First-principles data

LaSc3Te6 [P21/m], (20-1) surface by r2SCAN+rVV10 => surface energy 0.62 J/m²
B1 Cl1 F4 Pb1 [#31], (011) surface by r2SCAN+rVV10 => surface energy 0.38 J/m²
α-LiBi by LDA => density 8.05 g/cm³, energy above competing phases -17 meV/atom, states at Fermi level 0.31 per eV per atom; vs measured: density 7.43 g/cm³ (tetragonal, X-ray)
Cu2 Ga1 S3 [#9] by r2SCAN => shear modulus 32 GPa, Young's modulus 85 GPa
Ac4 As3 S1 [#65] by r2SCAN => magnetic moment 0.00 μB per atom
Nb2 Ta2 Ti1 [#166] by anisotropic Eliashberg theory in PBEsol, with spin-orbit coupling => superconducting temperature by anisotropic Eliashberg theory, with spin-orbit coupling 13.6 K
Ga2 O1 Sc2 Y2 [#139], temperature: 300, mass of: Y, mass: 45.0 by Boltzmann equation in r2SCAN, with Y's mass set to 45 (remark: without scattering by electrons; metallic, and in good metals electrons carry most of the heat; the lattice part leaves out scattering by electrons, so may be too high) => lattice thermal conductivity along b at 300 K by the Boltzmann equation in r2SCAN, with one element's mass changed 12.84 W/(m K), lattice thermal conductivity along c at 300 K by the Boltzmann equation in r2SCAN, with one element's mass changed 4.76 W/(m K)
Be1 Se4 Zn3 [#121] by r2SCAN => volume 21.2 Å³ per atom